- spinel HgCr₂S₄, under uniaxial strain of +0.5% in the [001] direction: DFT-PBEsol V/N 18.8 Å³ per atom
- CuBiAsCl (R3m), at 1 GPa: MACE-MPA-0+D3(BJ) (machine-learned potential) V/N 25.5 Å³ per atom